CsMgAgTe2 (Cmme) / DFT-r2SCAN / volume per atom 36.7 Å³ per atom
NbZr$_{3}$C$_{2}$N$_{2}$ (#187) / rev-vdW-DF2 / volume per atom 12.0 Å³ per atom